First-principles data

* Mg5FeO6 (#12): r2SCAN+U shifted to the HSE06 gap refractive index extrapolated to infinite wavelength 1.78, high-frequency dielectric constant ε_∞ 3.16, n(589 nm) 1.80, long-wavelength Δn 0.011, double refraction for 589 nm light 0.012, Abbe's number 48
* (H3O)HSO4 (#14): r2SCAN+rVV10 shifted to the HSE06 gap refractive index extrapolated to infinite wavelength 1.53, high-frequency dielectric constant ε_∞ 2.34, n(589 nm) 1.54, long-wavelength Δn 0.058, double refraction for 589 nm light 0.059, Abbe's number 90
* La4As2S9 (#60): r2SCAN+rVV10 shifted to the HSE06 gap refractive index extrapolated to infinite wavelength 2.55, high-frequency dielectric constant ε_∞ 6.50, n(589 nm) 2.72, long-wavelength Δn 0.062, double refraction for 589 nm light 0.059, Abbe's number 11
* Ac2TcO6 (#14): r2SCAN shifted to the HSE06 gap refractive index extrapolated to infinite wavelength 2.43, high-frequency dielectric constant ε_∞ 5.91, n(589 nm) 1.74, long-wavelength Δn 0.253, double refraction for 589 nm light 0.570, optical absorption edge at 1 μm⁻¹ (direct transitions only) 1.39 eV
* Ba3Ti2VO8 (#164): r2SCAN+U shifted to the HSE06 gap refractive index extrapolated to infinite wavelength 2.05, high-frequency dielectric constant ε_∞ 4.18, n(589 nm) 2.13, long-wavelength Δn 0.073, double refraction for 589 nm light 0.065, Abbe's number 14
* NdC6N9 (#63): r2SCAN shifted to the HSE06 gap refractive index extrapolated to infinite wavelength 1.80, high-frequency dielectric constant ε_∞ 3.23, n(589 nm) 1.83, long-wavelength Δn 0.583, double refraction for 589 nm light 0.632, Abbe's number 30
* ZrNb3O6 (#148): r2SCAN shifted to the HSE06 gap refractive index extrapolated to infinite wavelength 2.67, high-frequency dielectric constant ε_∞ 7.15, n(589 nm) 3.06, long-wavelength Δn 0.035, double refraction for 589 nm light 0.081, optical absorption edge at 1 μm⁻¹ (direct transitions only) 2.18 eV
* CsLiSnS2 (C2/m): r2SCAN+rVV10 shifted to the HSE06 gap refractive index extrapolated to infinite wavelength 2.31, high-frequency dielectric constant ε_∞ 5.33, n(589 nm) 2.51, long-wavelength Δn 0.319, double refraction for 589 nm light 0.492, optical absorption edge at 1 μm⁻¹ (direct transitions only) 2.72 eV
* Ti2OsPtSb2 (#122): r2SCAN shifted to the HSE06 gap refractive index extrapolated to infinite wavelength 3.97, high-frequency dielectric constant ε_∞ 15.7, n(589 nm) 5.31, long-wavelength Δn 0.003, double refraction for 589 nm light 0.034, optical absorption edge at 1 μm⁻¹ (direct transitions only) 1.95 eV
* KNiPS4 (P42/mnm): r2SCAN+rVV10 shifted to the HSE06 gap refractive index extrapolated to infinite wavelength 2.02, high-frequency dielectric constant ε_∞ 4.06, n(589 nm) 2.09, long-wavelength Δn 0.169, double refraction for 589 nm light 0.201, Abbe's number 17
* Tl2Y2Te3S (#156): r2SCAN+rVV10 shifted to the HSE06 gap refractive index extrapolated to infinite wavelength 2.90, high-frequency dielectric constant ε_∞ 8.39, n(589 nm) 3.28, long-wavelength Δn 0.118, double refraction for 589 nm light 0.126, optical absorption edge at 1 μm⁻¹ (direct transitions only) 2.69 eV
* Mg2Te3O8 (C2/c): r2SCAN shifted to the HSE06 gap refractive index extrapolated to infinite wavelength 1.95, high-frequency dielectric constant ε_∞ 3.78, n(589 nm) 1.99, long-wavelength Δn 0.137, double refraction for 589 nm light 0.154, Abbe's number 28
* Ba2Cu(AsO4)2 (#2): r2SCAN shifted to the HSE06 gap refractive index extrapolated to infinite wavelength 1.75, high-frequency dielectric constant ε_∞ 3.06, n(589 nm) 1.77, long-wavelength Δn 0.068, double refraction for 589 nm light 0.075, Abbe's number 48
* Sr5VN5 (#57): r2SCAN shifted to the HSE06 gap refractive index extrapolated to infinite wavelength 2.39, high-frequency dielectric constant ε_∞ 5.73, n(589 nm) 2.60, long-wavelength Δn 0.041, double refraction for 589 nm light 0.049, optical absorption edge at 1 μm⁻¹ (direct transitions only) 2.73 eV
* Bi2TeSCl2 (#156): r2SCAN shifted to the HSE06 gap + SOC refractive index extrapolated to infinite wavelength 3.08, high-frequency dielectric constant ε_∞ 9.48, n(589 nm) 3.31, long-wavelength Δn 0.504, double refraction for 589 nm light 0.492, optical absorption edge at 1 μm⁻¹ (direct transitions only) 0.74 eV
* NaLaOsH6 (#216): r2SCAN shifted to the HSE06 gap refractive index extrapolated to infinite wavelength 2.20, high-frequency dielectric constant ε_∞ 4.86, n(589 nm) 2.28, Abbe's number 21, optical absorption edge at 1 μm⁻¹ (direct transitions only) 4.00 eV, calculated excess of the optical onset over the energy gap 0.27 eV
* PbHS (#14): r2SCAN+rVV10 shifted to the HSE06 gap refractive index extrapolated to infinite wavelength 2.76, high-frequency dielectric constant ε_∞ 7.63, n(589 nm) 3.20, long-wavelength Δn 0.556, double refraction for 589 nm light 0.946, optical absorption edge at 1 μm⁻¹ (direct transitions only) 2.42 eV
* C3H2Cl3N3 (#14): r2SCAN+rVV10 shifted to the HSE06 gap refractive index extrapolated to infinite wavelength 1.78, high-frequency dielectric constant ε_∞ 3.18, n(589 nm) 1.82, long-wavelength Δn 0.240, double refraction for 589 nm light 0.274, Abbe's number 29
* Zn(VO)2(PO4)2 (#43): r2SCAN+U shifted to the HSE06 gap refractive index extrapolated to infinite wavelength 1.98, high-frequency dielectric constant ε_∞ 3.94, n(589 nm) 2.04, long-wavelength Δn 0.221, double refraction for 589 nm light 0.250, Abbe's number 24
* C24H20N2O10 (#1): r2SCAN+rVV10 shifted to the HSE06 gap refractive index extrapolated to infinite wavelength 1.79, high-frequency dielectric constant ε_∞ 3.20, n(589 nm) 1.86, long-wavelength Δn 0.488, double refraction for 589 nm light 0.584, Abbe's number 14
* C11H11ClNO5Re (#7): r2SCAN+rVV10 shifted to the HSE06 gap refractive index extrapolated to infinite wavelength 1.83, high-frequency dielectric constant ε_∞ 3.37, n(589 nm) 1.89, long-wavelength Δn 0.107, double refraction for 589 nm light 0.124, Abbe's number 20
* Na2MgBr4 (Cmmm): r2SCAN+rVV10 shifted to the HSE06 gap refractive index extrapolated to infinite wavelength 1.72, high-frequency dielectric constant ε_∞ 2.94, n(589 nm) 1.74, long-wavelength Δn 0.014, double refraction for 589 nm light 0.015, Abbe's number 37
* SiAs4Se8 (#216): r2SCAN+rVV10 shifted to the HSE06 gap refractive index extrapolated to infinite wavelength 3.71, high-frequency dielectric constant ε_∞ 13.8, n(589 nm) 4.87, optical absorption edge at 1 μm⁻¹ (direct transitions only) 1.76 eV, calculated excess of the optical onset over the energy gap 0.73 eV, optical absorption edge at 10 μm⁻¹ (direct transitions only) 1.98 eV
* Ag2ZnSnS4 (#82): r2SCAN shifted to the HSE06 gap refractive index extrapolated to infinite wavelength 2.51, high-frequency dielectric constant ε_∞ 6.29, n(589 nm) 2.79, long-wavelength Δn 0.030, double refraction for 589 nm light 0.124, optical absorption edge at 1 μm⁻¹ (direct transitions only) 1.74 eV
* eight-layer shifted hexagonal perovskite Ba8CoNb6O24: r2SCAN+U shifted to the HSE06 gap refractive index extrapolated to infinite wavelength 2.16, high-frequency dielectric constant ε_∞ 4.66, n(589 nm) 2.22, long-wavelength Δn 0.070, double refraction for 589 nm light 0.076, Abbe's number 24
* SrCa3Mn2O8 (#99): r2SCAN+U shifted to the HSE06 gap refractive index extrapolated to infinite wavelength 2.20, high-frequency dielectric constant ε_∞ 4.84, n(589 nm) 2.32, long-wavelength Δn 0.023, double refraction for 589 nm light 0.008, optical absorption edge at 1 μm⁻¹ (direct transitions only) 2.75 eV
* La2ZnPtO6 (#148): r2SCAN shifted to the HSE06 gap refractive index extrapolated to infinite wavelength 2.30, high-frequency dielectric constant ε_∞ 5.29, n(589 nm) 2.38, long-wavelength Δn 0.075, double refraction for 589 nm light 0.081, Abbe's number 22
* RbRe2O2F9 (#13): r2SCAN+rVV10 shifted to the HSE06 gap refractive index extrapolated to infinite wavelength 1.68, high-frequency dielectric constant ε_∞ 2.81, n(589 nm) 1.70, long-wavelength Δn 0.122, double refraction for 589 nm light 0.130, Abbe's number 40
* BiPuCl6 (#148): r2SCAN+rVV10 shifted to the HSE06 gap refractive index extrapolated to infinite wavelength 1.88, high-frequency dielectric constant ε_∞ 3.53, n(589 nm) 1.92, long-wavelength Δn 0.013, double refraction for 589 nm light 0.016, Abbe's number 33
* La4O4S3 (#38): r2SCAN shifted to the HSE06 gap refractive index extrapolated to infinite wavelength 2.27, high-frequency dielectric constant ε_∞ 5.14, n(589 nm) 2.37, long-wavelength Δn 0.340, double refraction for 589 nm light 0.447, Abbe's number 16
* Cs2PaU2S6 (#12): r2SCAN+rVV10 shifted to the HSE06 gap refractive index extrapolated to infinite wavelength 2.96, high-frequency dielectric constant ε_∞ 8.76, n(589 nm) 1.98, long-wavelength Δn 1.137, double refraction for 589 nm light 0.401, optical absorption edge at 1 μm⁻¹ (direct transitions only) 0.86 eV
* C20H26Cl4F2N8P4 (#2): r2SCAN+rVV10 shifted to the HSE06 gap refractive index extrapolated to infinite wavelength 1.73, high-frequency dielectric constant ε_∞ 3.00, n(589 nm) 1.76, long-wavelength Δn 0.142, double refraction for 589 nm light 0.158, Abbe's number 36